{"formula": "ScGe2SbTe6", "sg": "R3", "case": "temperature: 300", "xc": "derived from AMSET without the carriers' screening of phonons (r2SCAN's bands fitted to HSE06's, with spin-orbit coupling), and from the phonons' Boltzmann equation (r2SCAN+rVV10)", "peak n-type ZT at 600 K with the lattice thermal conductivity scaled from 300 K": 0.57}
{"formula": "monoclinic ordered NaInBiSb2.5As0.5", "sg": "P2_1/m", "case": "temperature: 300", "xc": "derived from AMSET without the carriers' screening of phonons (r2SCAN's bands fitted to HSE06's, with spin-orbit coupling), and from the phonons' Boltzmann equation (r2SCAN)", "peak n-type ZT at 600 K with the lattice thermal conductivity scaled from 300 K": 1.66}
{"formula": "monoclinic ordered Sn0.5Ge0.5S", "sg": "P2_1/c", "case": "temperature: 300", "xc": "derived from AMSET without the carriers' screening of phonons (r2SCAN's bands fitted to HSE06's, with spin-orbit coupling), and from the phonons' Boltzmann equation (r2SCAN+rVV10)", "peak n-type ZT at 600 K with the lattice thermal conductivity scaled from 300 K": 0.76}
{"formula": "rhombohedral Li6SrBi2Te", "sg": "R3m", "case": "temperature: 300", "xc": "derived from AMSET without the carriers' screening of phonons (r2SCAN's bands fitted to HSE06's, with spin-orbit coupling), and from the phonons' Boltzmann equation (r2SCAN+rVV10)", "peak n-type ZT at 600 K with the lattice thermal conductivity scaled from 300 K": 0.83}
{"formula": "Cd3ZnSe4", "sg": "P-43m", "xc": "derived from AMSET without the carriers' screening of phonons (r2SCAN's bands fitted to HSE06's, with spin-orbit coupling), and from the phonons' Boltzmann equation (r2SCAN+rVV10)", "peak n-type ZT at 600 K with the lattice thermal conductivity scaled from 300 K": 0.1}
{"formula": "monoclinic Cu2ZnSiSe3S", "sg": "Cm", "xc": "derived from AMSET without the carriers' screening of phonons (r2SCAN's bands fitted to HSE06's, with spin-orbit coupling), and from the phonons' Boltzmann equation (r2SCAN)", "peak n-type ZT at 600 K with the lattice thermal conductivity scaled from 300 K": 0.14}
{"formula": "monoclinic BiSbSe3S", "sg": "Cm", "case": "temperature: 600, bands: hse06, carriers: electrons, doping: 19", "xc": "derived from AMSET without the carriers' screening of phonons (r2SCAN's bands fitted to HSE06's, with spin-orbit coupling), and from the phonons' Boltzmann equation (r2SCAN+rVV10)", "peak n-type ZT at 600 K with the lattice thermal conductivity scaled from 300 K": 0.8}
{"formula": "GeSiTe3", "sg": "P-3", "case": "temperature: 300", "xc": "derived from AMSET without the carriers' screening of phonons (r2SCAN's bands fitted to HSE06's, with spin-orbit coupling), and from the phonons' Boltzmann equation (r2SCAN+rVV10)", "peak n-type ZT at 600 K with the lattice thermal conductivity scaled from 300 K": 1.73}
{"formula": "rhombohedral MgSb2Te2Se2", "sg": "R-3m", "case": "temperature: 300", "xc": "derived from AMSET without the carriers' screening of phonons (r2SCAN's bands fitted to HSE06's, with spin-orbit coupling), and from the phonons' Boltzmann equation (r2SCAN+rVV10)", "peak n-type ZT at 600 K with the lattice thermal conductivity scaled from 300 K": 0.45}
{"formula": "rhombohedral BiTeI", "sg": "R-3m", "case": "temperature: 300", "xc": "derived from AMSET without the carriers' screening of phonons (r2SCAN's bands fitted to HSE06's, with spin-orbit coupling), and from the phonons' Boltzmann equation (r2SCAN+rVV10)", "peak n-type ZT at 600 K with the lattice thermal conductivity scaled from 300 K": 0.25}
{"formula": "HgZnGeTe4", "sg": "I-4", "case": "temperature: 300", "xc": "derived from AMSET without the carriers' screening of phonons (r2SCAN's bands fitted to HSE06's, with spin-orbit coupling), and from the phonons' Boltzmann equation (r2SCAN+rVV10)", "peak n-type ZT at 600 K with the lattice thermal conductivity scaled from 300 K": 0.63}
{"formula": "cinnabar-type HgSe", "sg": "P3121", "case": "temperature: 300", "xc": "derived from AMSET without the carriers' screening of phonons (r2SCAN's bands fitted to HSE06's, with spin-orbit coupling), and from the phonons' Boltzmann equation (r2SCAN+rVV10)", "peak n-type ZT at 600 K with the lattice thermal conductivity scaled from 300 K": 0.71}
{"formula": "cubic Cu3TaTe4", "sg": "P-43m", "case": "temperature: 300", "xc": "derived from AMSET without the carriers' screening of phonons (r2SCAN's bands fitted to HSE06's, with spin-orbit coupling), and from the phonons' Boltzmann equation (r2SCAN+rVV10)", "peak n-type ZT at 600 K with the lattice thermal conductivity scaled from 300 K": 0.86}
{"formula": "Sr3LaBi3", "sg": "R3c", "case": "temperature: 300", "xc": "derived from AMSET without the carriers' screening of phonons (r2SCAN's bands fitted to HSE06's, with spin-orbit coupling), and from the phonons' Boltzmann equation (r2SCAN+rVV10)", "peak n-type ZT at 600 K with the lattice thermal conductivity scaled from 300 K": 0.49}
{"formula": "tetragonal RbTlIn2Se4", "sg": "P4/nbm", "case": "temperature: 300", "xc": "derived from AMSET without the carriers' screening of phonons (r2SCAN's bands fitted to HSE06's, with spin-orbit coupling), and from the phonons' Boltzmann equation (r2SCAN+rVV10)", "peak n-type ZT at 600 K with the lattice thermal conductivity scaled from 300 K": 0.46}
{"formula": "rhombohedral TlInSe2", "sg": "R-3m", "case": "temperature: 300", "xc": "derived from AMSET without the carriers' screening of phonons (r2SCAN's bands fitted to HSE06's, with spin-orbit coupling), and from the phonons' Boltzmann equation (r2SCAN+rVV10)", "peak n-type ZT at 600 K with the lattice thermal conductivity scaled from 300 K": 0.79}